Calculated properties

| compound | space group | functional | result |
|---|---|---|---|
| FePdAs | P2₁/m | DFT (r2SCAN) | C11 159 GPa; C12 115 GPa; C13 102 GPa; C22 161 GPa; C23 99.5 GPa; C33 203 GPa |
| Mg₅In₆Al | Immm | DFT (r2SCAN) | C44 14.1 GPa; C55 20.2 GPa; C66 14.1 GPa |
| ScMg₃Zn₈ | R3m | DFT (r2SCAN) | C11 150 GPa; C12 44.6 GPa; C13 40.5 GPa; C33 157 GPa; C44 43.8 GPa; C14 -10.9 GPa |
| Sc₂AuIn | P4/mmm | DFT (r2SCAN) | C11 122 GPa; C12 65.4 GPa; C13 77.4 GPa; C33 112 GPa; C44 55.5 GPa; C66 53.6 GPa |